Computed values

monoclinic As₂Se₃ (#14), substitutional Be impurity at the As site, occupying 4e with 3 Se neighbours at an average 2.42 Å
functional: r²SCAN+rVV10
Bader charge of the Be atom in charge state +1: 1.63 e
Bader charge of the Be atom in charge state 0: 1.63 e
Bader charge of the Be atom in charge state -1: 1.64 e